DFT results

We ran Boltzmann equation in PET-MAD, on a structure that the potential relaxed and DFT didn't on Cu4TiTe2Se2 (P-4m2) (temperature: 300) and found that its coherence (tunnelling) conductivity normalised to total κL at room temperature (BTE, MLIP force constants) is 5.01 %, its fraction of the scattering of heat-carrying phonons arising from four-phonon (4ph) processes at room temperature in a Boltzmann transport calculation with a machine learning interatomic potential (MLIP) is 12.0 %, its phonon mean free path at 50% cumulative lattice thermal conductivity at room temperature (BTE, machine-learning potential) is 64.9 nm, its BTE-calculated a-axis lattice thermal conductivity κL at room temperature using a machine learning potential (MLP) is 2.71 W/m-K, its bb component of the lattice thermal conductivity tensor at room temperature (BTE with MLIP force constants) is 2.71 W/m-K and its c-axis κ_lat at room temperature from Boltzmann transport with a machine-learned force field is 2.62 W/m-K.

When AlNiTiLi (F-43m, no. 216) (temperature: 300) is calculated with Boltzmann equation in PET-MAD, on a structure that the potential relaxed and DFT didn't, the coherence (tunnelling) conductivity normalised to total κL at room temperature (BTE, MLIP force constants) is 1.50 %, the fraction of the scattering of heat-carrying phonons arising from four-phonon (4ph) processes at room temperature in a Boltzmann transport calculation with a machine learning interatomic potential (MLIP) is 7.0 %, the phonon mean free path at 50% cumulative lattice thermal conductivity at room temperature (BTE, machine-learning potential) is 37.7 nm, the BTE-calculated a-axis lattice thermal conductivity κL at room temperature using a machine learning potential (MLP) is 11.99 W/m-K, the bb component of the lattice thermal conductivity tensor at room temperature (BTE with MLIP force constants) is 11.99 W/m-K and the c-axis κ_lat at room temperature from Boltzmann transport with a machine-learned force field is 11.99 W/m-K.

When HgInSbTe (R3m) (temperature: 300) is calculated with Boltzmann equation in PET-MAD, on a structure that the potential relaxed and DFT didn't, the coherence (tunnelling) conductivity normalised to total κL at room temperature (BTE, MLIP force constants) is 3.24 %, the fraction of the scattering of heat-carrying phonons arising from four-phonon (4ph) processes at room temperature in a Boltzmann transport calculation with a machine learning interatomic potential (MLIP) is 35.2 %, the phonon mean free path at 50% cumulative lattice thermal conductivity at room temperature (BTE, machine-learning potential) is 25.9 nm, the BTE-calculated a-axis lattice thermal conductivity κL at room temperature using a machine learning potential (MLP) is 1.91 W/m-K, the bb component of the lattice thermal conductivity tensor at room temperature (BTE with MLIP force constants) is 1.91 W/m-K and the c-axis κ_lat at room temperature from Boltzmann transport with a machine-learned force field is 1.58 W/m-K.

We ran Boltzmann equation in PET-MAD, on a structure that the potential relaxed and DFT didn't on ReAlSi (P4/nmm) (temperature: 300, grain: 20) and found that its coherence (tunnelling) conductivity normalised to total κL at room temperature (BTE, MLIP force constants) is 0.66 %, its fraction of the scattering of heat-carrying phonons arising from four-phonon (4ph) processes at room temperature in a Boltzmann transport calculation with a machine learning interatomic potential (MLIP) is 2.2 %, its phonon mean free path at 50% cumulative lattice thermal conductivity at room temperature (BTE, machine-learning potential) is 57.1 nm, its BTE-calculated a-axis lattice thermal conductivity κL at room temperature using a machine learning potential (MLP) is 23.10 W/m-K, its bb component of the lattice thermal conductivity tensor at room temperature (BTE with MLIP force constants) is 23.10 W/m-K and its c-axis κ_lat at room temperature from Boltzmann transport with a machine-learned force field is 14.23 W/m-K.

Experimentally, MgSiN2 (Pna21) has a thermal conductivity of 23 W/(m K) (ceramic, 300 K) and a thermal conductivity of 21.9 W/(m K) (ceramic). We ran Boltzmann equation in PET-MAD, on a structure that the potential relaxed and DFT didn't on chalcopyrite magnesium silicon nitride (temperature: 300) and found that its coherence (tunnelling) conductivity normalised to total κL at room temperature (BTE, MLIP force constants) is 0.76 %, its fraction of the scattering of heat-carrying phonons arising from four-phonon (4ph) processes at room temperature in a Boltzmann transport calculation with a machine learning interatomic potential (MLIP) is 2.1 %, its phonon mean free path at 50% cumulative lattice thermal conductivity at room temperature (BTE, machine-learning potential) is 107.9 nm, its BTE-calculated a-axis lattice thermal conductivity κL at room temperature using a machine learning potential (MLP) is 56.56 W/m-K, its bb component of the lattice thermal conductivity tensor at room temperature (BTE with MLIP force constants) is 56.56 W/m-K and its c-axis κ_lat at room temperature from Boltzmann transport with a machine-learned force field is 51.85 W/m-K.

We ran Boltzmann equation in PET-MAD, on a structure that the potential relaxed and DFT didn't on Zn2LaKAs2O (P4/nmm, no. 129) (temperature: 300) and found that its coherence (tunnelling) conductivity normalised to total κL at room temperature (BTE, MLIP force constants) is 4.65 %, its fraction of the scattering of heat-carrying phonons arising from four-phonon (4ph) processes at room temperature in a Boltzmann transport calculation with a machine learning interatomic potential (MLIP) is 7.5 %, its phonon mean free path at 50% cumulative lattice thermal conductivity at room temperature (BTE, machine-learning potential) is 12.9 nm, its BTE-calculated a-axis lattice thermal conductivity κL at room temperature using a machine learning potential (MLP) is 4.42 W/m-K, its bb component of the lattice thermal conductivity tensor at room temperature (BTE with MLIP force constants) is 4.42 W/m-K and its c-axis κ_lat at room temperature from Boltzmann transport with a machine-learned force field is 0.94 W/m-K.

We ran Boltzmann equation in PET-MAD, on a structure that the potential relaxed and DFT didn't on Ca2CdSbAs (Cmc21) (temperature: 300) and found that its coherence (tunnelling) conductivity normalised to total κL at room temperature (BTE, MLIP force constants) is 6.79 %, its fraction of the scattering of heat-carrying phonons arising from four-phonon (4ph) processes at room temperature in a Boltzmann transport calculation with a machine learning interatomic potential (MLIP) is 5.6 %, its phonon mean free path at 50% cumulative lattice thermal conductivity at room temperature (BTE, machine-learning potential) is 25.8 nm, its BTE-calculated a-axis lattice thermal conductivity κL at room temperature using a machine learning potential (MLP) is 2.33 W/m-K, its bb component of the lattice thermal conductivity tensor at room temperature (BTE with MLIP force constants) is 1.27 W/m-K and its c-axis κ_lat at room temperature from Boltzmann transport with a machine-learned force field is 1.49 W/m-K.

We ran Boltzmann equation in PET-OMat, on a structure that the potential relaxed and DFT didn't on MnZnF6 (R-3, no. 148) (temperature: 300) and found that its coherence (tunnelling) conductivity normalised to total κL at room temperature (BTE, MLIP force constants) is 6.87 %, its fraction of the scattering of heat-carrying phonons arising from four-phonon (4ph) processes at room temperature in a Boltzmann transport calculation with a machine learning interatomic potential (MLIP) is 12.8 %, its phonon mean free path at 50% cumulative lattice thermal conductivity at room temperature (BTE, machine-learning potential) is 18.2 nm, its BTE-calculated a-axis lattice thermal conductivity κL at room temperature using a machine learning potential (MLP) is 3.56 W/m-K, its bb component of the lattice thermal conductivity tensor at room temperature (BTE with MLIP force constants) is 3.56 W/m-K and its c-axis κ_lat at room temperature from Boltzmann transport with a machine-learned force field is 4.99 W/m-K.

We ran Boltzmann equation in PET-MAD, on a structure that the potential relaxed and DFT didn't on CdAl4Sb4Te (Imm2) (temperature: 300) and found that its coherence (tunnelling) conductivity normalised to total κL at room temperature (BTE, MLIP force constants) is 0.96 %, its fraction of the scattering of heat-carrying phonons arising from four-phonon (4ph) processes at room temperature in a Boltzmann transport calculation with a machine learning interatomic potential (MLIP) is 16.1 %, its phonon mean free path at 50% cumulative lattice thermal conductivity at room temperature (BTE, machine-learning potential) is 61.1 nm, its BTE-calculated a-axis lattice thermal conductivity κL at room temperature using a machine learning potential (MLP) is 7.98 W/m-K, its bb component of the lattice thermal conductivity tensor at room temperature (BTE with MLIP force constants) is 7.82 W/m-K and its c-axis κ_lat at room temperature from Boltzmann transport with a machine-learned force field is 3.79 W/m-K.

When CuBaAgSiTe4 (I-4, no. 82) (temperature: 300) is calculated with Boltzmann equation in PET-MAD, on a structure that the potential relaxed and DFT didn't, the coherence (tunnelling) conductivity normalised to total κL at room temperature (BTE, MLIP force constants) is 30.59 %, the fraction of the scattering of heat-carrying phonons arising from four-phonon (4ph) processes at room temperature in a Boltzmann transport calculation with a machine learning interatomic potential (MLIP) is 17.9 %, the phonon mean free path at 50% cumulative lattice thermal conductivity at room temperature (BTE, machine-learning potential) is 7.6 nm, the BTE-calculated a-axis lattice thermal conductivity κL at room temperature using a machine learning potential (MLP) is 0.66 W/m-K, the bb component of the lattice thermal conductivity tensor at room temperature (BTE with MLIP force constants) is 0.66 W/m-K and the c-axis κ_lat at room temperature from Boltzmann transport with a machine-learned force field is 0.36 W/m-K.

When Cs3NaHf2O6 (Ama2) (temperature: 300) is calculated with Boltzmann equation in PET-MAD, on a structure that the potential relaxed and DFT didn't, the coherence (tunnelling) conductivity normalised to total κL at room temperature (BTE, MLIP force constants) is 29.00 %, the fraction of the scattering of heat-carrying phonons arising from four-phonon (4ph) processes at room temperature in a Boltzmann transport calculation with a machine learning interatomic potential (MLIP) is 10.0 %, the phonon mean free path at 50% cumulative lattice thermal conductivity at room temperature (BTE, machine-learning potential) is 5.3 nm, the BTE-calculated a-axis lattice thermal conductivity κL at room temperature using a machine learning potential (MLP) is 1.29 W/m-K, the bb component of the lattice thermal conductivity tensor at room temperature (BTE with MLIP force constants) is 0.78 W/m-K and the c-axis κ_lat at room temperature from Boltzmann transport with a machine-learned force field is 0.54 W/m-K.

When NaIrSe2 (R-3m) (temperature: 300) is calculated with Boltzmann equation in PET-MAD, on a structure that the potential relaxed and DFT didn't, the coherence (tunnelling) conductivity normalised to total κL at room temperature (BTE, MLIP force constants) is 2.11 %, the fraction of the scattering of heat-carrying phonons arising from four-phonon (4ph) processes at room temperature in a Boltzmann transport calculation with a machine learning interatomic potential (MLIP) is 12.8 %, the phonon mean free path at 50% cumulative lattice thermal conductivity at room temperature (BTE, machine-learning potential) is 20.1 nm, the BTE-calculated a-axis lattice thermal conductivity κL at room temperature using a machine learning potential (MLP) is 6.78 W/m-K, the bb component of the lattice thermal conductivity tensor at room temperature (BTE with MLIP force constants) is 6.78 W/m-K and the c-axis κ_lat at room temperature from Boltzmann transport with a machine-learned force field is 1.51 W/m-K.

When MgMnAl2O6 (R3) (temperature: 300) is calculated with Boltzmann equation in PET-OMat, on a structure that the potential relaxed and DFT didn't, the coherence (tunnelling) conductivity normalised to total κL at room temperature (BTE, MLIP force constants) is 2.00 %, the fraction of the scattering of heat-carrying phonons arising from four-phonon (4ph) processes at room temperature in a Boltzmann transport calculation with a machine learning interatomic potential (MLIP) is 3.0 %, the phonon mean free path at 50% cumulative lattice thermal conductivity at room temperature (BTE, machine-learning potential) is 40.7 nm, the BTE-calculated a-axis lattice thermal conductivity κL at room temperature using a machine learning potential (MLP) is 18.35 W/m-K, the bb component of the lattice thermal conductivity tensor at room temperature (BTE with MLIP force constants) is 18.35 W/m-K and the c-axis κ_lat at room temperature from Boltzmann transport with a machine-learned force field is 17.61 W/m-K.

When Sn18Ge5 (I-43m) (temperature: 300) is calculated with Boltzmann equation in PET-MAD, on a structure that the potential relaxed and DFT didn't, the coherence (tunnelling) conductivity normalised to total κL at room temperature (BTE, MLIP force constants) is 2.67 %, the fraction of the scattering of heat-carrying phonons arising from four-phonon (4ph) processes at room temperature in a Boltzmann transport calculation with a machine learning interatomic potential (MLIP) is 16.5 %, the phonon mean free path at 50% cumulative lattice thermal conductivity at room temperature (BTE, machine-learning potential) is 239.6 nm, the BTE-calculated a-axis lattice thermal conductivity κL at room temperature using a machine learning potential (MLP) is 4.79 W/m-K, the bb component of the lattice thermal conductivity tensor at room temperature (BTE with MLIP force constants) is 4.79 W/m-K and the c-axis κ_lat at room temperature from Boltzmann transport with a machine-learned force field is 4.79 W/m-K.

In the lab, SiO2 (quartz, P3121) shows a thermal conductivity of 13 W/(m K) (single crystal, along c, 298 K). In the lab, SiO2 (α-quartz, P3121) shows a thermal conductivity of 0.0621 W/(cm K) (single crystal, in the basal plane, 300 K). We ran Boltzmann equation in PET-MAD, on a structure that the potential relaxed and DFT didn't on SiO2 (C2/m) (temperature: 300) and found that its coherence (tunnelling) conductivity normalised to total κL at room temperature (BTE, MLIP force constants) is 20.00 %, its fraction of the scattering of heat-carrying phonons arising from four-phonon (4ph) processes at room temperature in a Boltzmann transport calculation with a machine learning interatomic potential (MLIP) is 12.0 %, its phonon mean free path at 50% cumulative lattice thermal conductivity at room temperature (BTE, machine-learning potential) is 17.1 nm, its BTE-calculated a-axis lattice thermal conductivity κL at room temperature using a machine learning potential (MLP) is 4.34 W/m-K, its bb component of the lattice thermal conductivity tensor at room temperature (BTE with MLIP force constants) is 3.16 W/m-K and its c-axis κ_lat at room temperature from Boltzmann transport with a machine-learned force field is 5.87 W/m-K.

When Cu2PbO2 (C2/c, no. 15) (temperature: 300) is calculated with Boltzmann equation in PET-MAD, on a structure that the potential relaxed and DFT didn't, the coherence (tunnelling) conductivity normalised to total κL at room temperature (BTE, MLIP force constants) is 4.90 %, the fraction of the scattering of heat-carrying phonons arising from four-phonon (4ph) processes at room temperature in a Boltzmann transport calculation with a machine learning interatomic potential (MLIP) is 18.1 %, the phonon mean free path at 50% cumulative lattice thermal conductivity at room temperature (BTE, machine-learning potential) is 21.3 nm, the BTE-calculated a-axis lattice thermal conductivity κL at room temperature using a machine learning potential (MLP) is 2.76 W/m-K, the bb component of the lattice thermal conductivity tensor at room temperature (BTE with MLIP force constants) is 2.95 W/m-K and the c-axis κ_lat at room temperature from Boltzmann transport with a machine-learned force field is 2.83 W/m-K.

We ran Boltzmann equation in PET-MAD, on a structure that the potential relaxed and DFT didn't on NaMgAs (P4/nmm) (temperature: 300) and found that its coherence (tunnelling) conductivity normalised to total κL at room temperature (BTE, MLIP force constants) is 6.02 %, its fraction of the scattering of heat-carrying phonons arising from four-phonon (4ph) processes at room temperature in a Boltzmann transport calculation with a machine learning interatomic potential (MLIP) is 18.3 %, its phonon mean free path at 50% cumulative lattice thermal conductivity at room temperature (BTE, machine-learning potential) is 10.3 nm, its BTE-calculated a-axis lattice thermal conductivity κL at room temperature using a machine learning potential (MLP) is 2.87 W/m-K, its bb component of the lattice thermal conductivity tensor at room temperature (BTE with MLIP force constants) is 2.87 W/m-K and its c-axis κ_lat at room temperature from Boltzmann transport with a machine-learned force field is 1.40 W/m-K.

We ran Boltzmann equation in PET-MAD, on a structure that the potential relaxed and DFT didn't on MgZn2O3 (P3m1) (temperature: 300) and found that its coherence (tunnelling) conductivity normalised to total κL at room temperature (BTE, MLIP force constants) is 0.91 %, its fraction of the scattering of heat-carrying phonons arising from four-phonon (4ph) processes at room temperature in a Boltzmann transport calculation with a machine learning interatomic potential (MLIP) is 7.3 %, its phonon mean free path at 50% cumulative lattice thermal conductivity at room temperature (BTE, machine-learning potential) is 70.0 nm, its BTE-calculated a-axis lattice thermal conductivity κL at room temperature using a machine learning potential (MLP) is 41.06 W/m-K, its bb component of the lattice thermal conductivity tensor at room temperature (BTE with MLIP force constants) is 41.06 W/m-K and its c-axis κ_lat at room temperature from Boltzmann transport with a machine-learned force field is 29.07 W/m-K.

We ran Boltzmann equation in PET-MAD, on a structure that the potential relaxed and DFT didn't on ZnLaPO (R-3m, no. 166) (temperature: 300) and found that its coherence (tunnelling) conductivity normalised to total κL at room temperature (BTE, MLIP force constants) is 1.83 %, its fraction of the scattering of heat-carrying phonons arising from four-phonon (4ph) processes at room temperature in a Boltzmann transport calculation with a machine learning interatomic potential (MLIP) is 5.8 %, its phonon mean free path at 50% cumulative lattice thermal conductivity at room temperature (BTE, machine-learning potential) is 57.5 nm, its BTE-calculated a-axis lattice thermal conductivity κL at room temperature using a machine learning potential (MLP) is 9.83 W/m-K, its bb component of the lattice thermal conductivity tensor at room temperature (BTE with MLIP force constants) is 9.83 W/m-K and its c-axis κ_lat at room temperature from Boltzmann transport with a machine-learned force field is 5.37 W/m-K.

We ran Boltzmann equation in PET-MAD, on a structure that the potential relaxed and DFT didn't on ZnLiSCl (R3m, no. 160) (temperature: 300) and found that its coherence (tunnelling) conductivity normalised to total κL at room temperature (BTE, MLIP force constants) is 0.98 %, its fraction of the scattering of heat-carrying phonons arising from four-phonon (4ph) processes at room temperature in a Boltzmann transport calculation with a machine learning interatomic potential (MLIP) is 14.5 %, its phonon mean free path at 50% cumulative lattice thermal conductivity at room temperature (BTE, machine-learning potential) is 70.7 nm, its BTE-calculated a-axis lattice thermal conductivity κL at room temperature using a machine learning potential (MLP) is 14.21 W/m-K, its bb component of the lattice thermal conductivity tensor at room temperature (BTE with MLIP force constants) is 14.21 W/m-K and its c-axis κ_lat at room temperature from Boltzmann transport with a machine-learned force field is 7.29 W/m-K.

When Cd2CeBa2As4 (R-3m, no. 166) (temperature: 300) is calculated with Boltzmann equation in PET-OMat, on a structure that the potential relaxed and DFT didn't, the coherence (tunnelling) conductivity normalised to total κL at room temperature (BTE, MLIP force constants) is 5.30 %, the fraction of the scattering of heat-carrying phonons arising from four-phonon (4ph) processes at room temperature in a Boltzmann transport calculation with a machine learning interatomic potential (MLIP) is 8.8 %, the phonon mean free path at 50% cumulative lattice thermal conductivity at room temperature (BTE, machine-learning potential) is 27.2 nm, the BTE-calculated a-axis lattice thermal conductivity κL at room temperature using a machine learning potential (MLP) is 2.97 W/m-K, the bb component of the lattice thermal conductivity tensor at room temperature (BTE with MLIP force constants) is 2.97 W/m-K and the c-axis κ_lat at room temperature from Boltzmann transport with a machine-learned force field is 1.92 W/m-K.

When CuBiSrTe3 (Pnma, no. 62) (temperature: 300) is calculated with Boltzmann equation in PET-MAD, on a structure that the potential relaxed and DFT didn't, the coherence (tunnelling) conductivity normalised to total κL at room temperature (BTE, MLIP force constants) is 26.51 %, the fraction of the scattering of heat-carrying phonons arising from four-phonon (4ph) processes at room temperature in a Boltzmann transport calculation with a machine learning interatomic potential (MLIP) is 8.0 %, the phonon mean free path at 50% cumulative lattice thermal conductivity at room temperature (BTE, machine-learning potential) is 10.6 nm, the BTE-calculated a-axis lattice thermal conductivity κL at room temperature using a machine learning potential (MLP) is 0.51 W/m-K, the bb component of the lattice thermal conductivity tensor at room temperature (BTE with MLIP force constants) is 1.01 W/m-K and the c-axis κ_lat at room temperature from Boltzmann transport with a machine-learned force field is 0.44 W/m-K.

When SnGa3LiP4 (P3m1, no. 156) (temperature: 300) is calculated with Boltzmann equation in PET-MAD, on a structure that the potential relaxed and DFT didn't, the coherence (tunnelling) conductivity normalised to total κL at room temperature (BTE, MLIP force constants) is 3.47 %, the fraction of the scattering of heat-carrying phonons arising from four-phonon (4ph) processes at room temperature in a Boltzmann transport calculation with a machine learning interatomic potential (MLIP) is 21.0 %, the phonon mean free path at 50% cumulative lattice thermal conductivity at room temperature (BTE, machine-learning potential) is 24.3 nm, the BTE-calculated a-axis lattice thermal conductivity κL at room temperature using a machine learning potential (MLP) is 5.81 W/m-K, the bb component of the lattice thermal conductivity tensor at room temperature (BTE with MLIP force constants) is 5.81 W/m-K and the c-axis κ_lat at room temperature from Boltzmann transport with a machine-learned force field is 0.80 W/m-K.

We ran Boltzmann equation in PET-MAD, on a structure that the potential relaxed and DFT didn't on KNbO2 (P63/mmc) (temperature: 300) and found that its coherence (tunnelling) conductivity normalised to total κL at room temperature (BTE, MLIP force constants) is 0.51 %, its fraction of the scattering of heat-carrying phonons arising from four-phonon (4ph) processes at room temperature in a Boltzmann transport calculation with a machine learning interatomic potential (MLIP) is 11.5 %, its phonon mean free path at 50% cumulative lattice thermal conductivity at room temperature (BTE, machine-learning potential) is 35.5 nm, its BTE-calculated a-axis lattice thermal conductivity κL at room temperature using a machine learning potential (MLP) is 38.44 W/m-K, its bb component of the lattice thermal conductivity tensor at room temperature (BTE with MLIP force constants) is 38.44 W/m-K and its c-axis κ_lat at room temperature from Boltzmann transport with a machine-learned force field is 9.39 W/m-K.